MnNb2O6 [Pbcn] was studied in a learned potential, on slabs that it relaxed and DFT didn't, where its area-weighted surface energy of the Wulff shape (MLIP-relaxed slabs, no DFT relaxation) equals 1.19 J/m², its percentage area of the dominant form in the equilibrium habit, from slabs optimised with a machine-learned interatomic potential and not DFT equals 32 %, its flatness of the equilibrium crystal shape from slabs relaxed with a machine-learning potential rather than DFT equals 1.09, its elongation of the equilibrium crystal shape from slabs relaxed with a machine-learned potential rather than DFT equals 1.09 and its Wulff shape sphericity (MLIP-relaxed slabs, no DFT relaxation) equals 0.95.
orthorhombic CaTiO3 [Pnma] was studied in a learned potential, on slabs that it relaxed and DFT didn't, where its area-weighted surface energy of the Wulff shape (MLIP-relaxed slabs, no DFT relaxation) equals 1.30 J/m², its percentage area of the dominant form in the equilibrium habit, from slabs optimised with a machine-learned interatomic potential and not DFT equals 46 %, its flatness of the equilibrium crystal shape from slabs relaxed with a machine-learning potential rather than DFT equals 1, its elongation of the equilibrium crystal shape from slabs relaxed with a machine-learned potential rather than DFT equals 1.01 and its Wulff shape sphericity (MLIP-relaxed slabs, no DFT relaxation) equals 0.938.
Within a learned potential, on slabs that it relaxed and DFT didn't, Cr4MnS8Zn [F-43m, #216] is found to have an area-weighted surface energy of the Wulff shape (MLIP-relaxed slabs, no DFT relaxation) of 1.06 J/m², a percentage area of the dominant form in the equilibrium habit, from slabs optimised with a machine-learned interatomic potential and not DFT of 59 %, a flatness of the equilibrium crystal shape from slabs relaxed with a machine-learning potential rather than DFT of 1, an elongation of the equilibrium crystal shape from slabs relaxed with a machine-learned potential rather than DFT of 1 and a Wulff shape sphericity (MLIP-relaxed slabs, no DFT relaxation) of 0.96.
samarium phosphate [P21/c, #14] was studied in a learned potential, on slabs that it relaxed and DFT didn't, where its area-weighted surface energy of the Wulff shape (MLIP-relaxed slabs, no DFT relaxation) equals 0.89 J/m², its percentage area of the dominant form in the equilibrium habit, from slabs optimised with a machine-learned interatomic potential and not DFT equals 46 %, its flatness of the equilibrium crystal shape from slabs relaxed with a machine-learning potential rather than DFT equals 1, its elongation of the equilibrium crystal shape from slabs relaxed with a machine-learned potential rather than DFT equals 1.61 and its Wulff shape sphericity (MLIP-relaxed slabs, no DFT relaxation) equals 0.871.
Within a learned potential, on slabs that it relaxed and DFT didn't, HgWO4 [C2/c] is found to have an area-weighted surface energy of the Wulff shape (MLIP-relaxed slabs, no DFT relaxation) of 0.63 J/m², a percentage area of the dominant form in the equilibrium habit, from slabs optimised with a machine-learned interatomic potential and not DFT of 44 %, a flatness of the equilibrium crystal shape from slabs relaxed with a machine-learning potential rather than DFT of 1.01, an elongation of the equilibrium crystal shape from slabs relaxed with a machine-learned potential rather than DFT of 1.687 and a Wulff shape sphericity (MLIP-relaxed slabs, no DFT relaxation) of 0.89.
Within a learned potential, on slabs that it relaxed and DFT didn't, As3Cd2NSn2 [C2, #5] (face: (1 1 0)) is found to have an area-weighted surface energy of the Wulff shape (MLIP-relaxed slabs, no DFT relaxation) of 0.80 J/m², a percentage area of the dominant form in the equilibrium habit, from slabs optimised with a machine-learned interatomic potential and not DFT of 17 %, a flatness of the equilibrium crystal shape from slabs relaxed with a machine-learning potential rather than DFT of 1.072, an elongation of the equilibrium crystal shape from slabs relaxed with a machine-learned potential rather than DFT of 1, a Wulff shape sphericity (MLIP-relaxed slabs, no DFT relaxation) of 0.96 and a Wulff area fraction of {110} from slabs relaxed with a machine-learned potential and not with DFT of 16 %.
Within a learned potential, on slabs that it relaxed and DFT didn't, Ag2InTe3 [Cc, #9] is found to have an area-weighted surface energy of the Wulff shape (MLIP-relaxed slabs, no DFT relaxation) of 0.32 J/m², a percentage area of the dominant form in the equilibrium habit, from slabs optimised with a machine-learned interatomic potential and not DFT of 21 %, a flatness of the equilibrium crystal shape from slabs relaxed with a machine-learning potential rather than DFT of 1.221, an elongation of the equilibrium crystal shape from slabs relaxed with a machine-learned potential rather than DFT of 1.01 and a Wulff shape sphericity (MLIP-relaxed slabs, no DFT relaxation) of 0.93.
Within a learned potential, on slabs that it relaxed and DFT didn't, S5SbSc7 [Cmcm, #63] (face: (0 0 1)) is found to have an area-weighted surface energy of the Wulff shape (MLIP-relaxed slabs, no DFT relaxation) of 1.04 J/m², a percentage area of the dominant form in the equilibrium habit, from slabs optimised with a machine-learned interatomic potential and not DFT of 57 %, a flatness of the equilibrium crystal shape from slabs relaxed with a machine-learning potential rather than DFT of 1.016, an elongation of the equilibrium crystal shape from slabs relaxed with a machine-learned potential rather than DFT of 1.21, a Wulff shape sphericity (MLIP-relaxed slabs, no DFT relaxation) of 0.89 and a Wulff area fraction of {001} from slabs relaxed with a machine-learned potential and not with DFT of 7 %.